Compound; Symmetry; Case; Functional; Excess of the least direct gap over the band gap by G0W0 from r2SCAN [eV]
zinc(II) hydroxide; P2_12_12_1, #19; -; G₀W₀@r2SCAN; 0.00
ZnIr2S4; Fd-3m; start: r²SCAN; G₀W₀@r2SCAN; 0.00
disilver trioxide; Fdd2, #43; -; G₀W₀@r2SCAN; 0.14